DFT results

ScHfAu4 (C2/m), (010) surface, 5.3 Å film
functional: DFT-HSE06
remark: doubtful: it includes the strain energy of another functional's geometry
surface energy γ: 1.91 J/m2

BaPt2Zn2 (I4/mmm), neutral Pt interstitial, 25-atom cell
functional: HSE03
density of states N(E) averaged over approximately E<sub>F</sub> ± 0.4 eV: 0.292 states/eV per atom

ZrRuI6 (P31m), neutral Ru interstitial, 24-atom cell
functional: r2SCAN+rVV10
calculated largest eigenvalue gap in the neighborhood of the Fermi level: 0.668 eV
calculated HOMO-LUMO energy gap ΔE<sub>HL</sub>: 0.668 eV

Ge<sub>4</sub>PdPt<sub>2</sub> (R-3m)
functional: HISS
calculated E<sub>gap</sub>: 0.00 eV

Y4AsTe3 (Cmmm), neutral Te vacancy (site 2 of 2), 32-atom cell
functional: DFT-PBEsol
density of states N(E) averaged over approximately E<sub>F</sub> ± 0.4 eV: 0.489 states/eV per atom

CsI<sub>3</sub>Yb (Pnma), (100) surface, 8.6 Å slab
functional: BEEF-vdW
remark: 4f levels left out
CBM depth below vacuum: 2.86 eV

CoPd2Al3 (P4/mmm), (110) surface, 4.1 Å film
functional: DFT-PBEsol
density of states N(E) averaged over approximately E<sub>F</sub> ± 0.2 eV: 0.642 states/eV per atom
spin polarization ratio near the Fermi energy: -24.84 %
largest atomic spin magnetic moment: 0.924 Bohr magnetons

ordered Hf<sub>2</sub>Sn<sub>0.5</sub>Ge<sub>0.5</sub> (P4/mcc), H<sub>i</sub><sup>0</sup>, 24-site supercell, all Δμ = 0 relative to the elemental phases
functional: DFT-HSE06
remark: doubtful: it includes the strain energy of another functional's geometry
defect formation enthalpy ΔH<sub>f</sub>: -0.97 eV

ClLuMoO<sub>4</sub> (P-1)
functional: DFT-HSE06
calculated minimum direct band gap: 4.569 eV

V3Al (Cmmm), (010) surface, 8.5 Å film
functional: WC
density of states N(E) averaged over approximately E<sub>F</sub> ± 0.2 eV: 0.987 states/eV per atom

Zr2N (I41/amd), (001) surface, 7.1 Å film
functional: PET-OMat-S (machine-learned potential)
surface energy γ: 1.58 J/m2

Ir<sub>2</sub>PbY<sub>5</sub> (Fmmm), V<sub>Ir</sub><sup>0</sup> (site 2 of 2), 32-site supercell, all Δμ = 0 relative to the elemental phases
functional: OFR2
remark: doubtful: it includes the strain energy of another functional's geometry
defect formation enthalpy ΔH<sub>f</sub>: 2.43 eV

C<sub>4</sub>CdInZn<sub>2</sub>Zr<sub>8</sub> (Imm2)
functional: DFT-r2SCAN
ΔH<sub>f</sub>: -0.69 eV atom⁻¹

La2CoCrO6 (R-3), neutral La vacancy, 40-atom cell
functional: DFT-r2SCAN
calculated HOMO-LUMO energy gap ΔE<sub>HL</sub>: 0.000 eV

H<sub>5</sub>MnRb<sub>3</sub> (I4/mcm), V<sub>H</sub><sup>0</sup> (1-fold site), 36-site supercell, all Δμ = 0 relative to the elemental phases
functional: DFT-r2SCAN
remark: not the ground state; doubtful: the run may have ended in a false, metastable or unconverged electronic or spin state
defect formation enthalpy ΔH<sub>f</sub>: 1.30 eV

AlFe<sub>2</sub>Ti<sub>3</sub> (P4/mmm)
functional: PET-OMat-S (machine-learned potential)
incompressibility: 139 GPa

Co<sub>5</sub>Sb<sub>4</sub> (I4/m)
functional: SOGGA
magnetic moment: 0.22 μ_B/atom

WNi4 (I4/m), (101) surface, 9.0 Å film
functional: r2SCAN+rVV10
surface energy γ: 3.49 J/m2

InMg<sub>7</sub> (Fm-3m), Pb<sub>In</sub>, 1/8 substitution
functional: optB88-vdW
density of states N(E) averaged over approximately E<sub>F</sub> ± 0.4 eV: 0.391 states/eV per atom

Cu<sub>2</sub>Rb<sub>2</sub>STe (Amm2), As<sub>S</sub>, 1/6 substitution
functional: DFT-r2SCAN
net μ<sub>spin</sub> per cell: 1 Bohr magnetons
largest atomic spin magnetic moment: 0.266 Bohr magnetons

CoFeNi<sub>4</sub>Pt<sub>3</sub> (Cm)
functional: r2SCAN+rVV10
magnetic moment: 1.03 μ_B/atom

HfPd<sub>4</sub>Zn<sub>5</sub> (P4/mmm)
functional: MACE-MPA-0 (machine-learned potential)
ΔH<sub>f</sub>: -0.49 eV atom⁻¹

rhombohedral double perovskite Ba<sub>2</sub>BiO<sub>6</sub>Ta, Lu<sub>Ta</sub>, 1/4 substitution
functional: r2SCAN+rVV10
remark: doubtful
net μ<sub>spin</sub> per cell: 1.921 Bohr magnetons

C15 Co<sub>2</sub>Nb, Sb<sub>Nb</sub>, 1/8 substitution
functional: WC
density of states N(E) averaged over approximately E<sub>F</sub> ± 0.4 eV: 1.481 states/eV per atom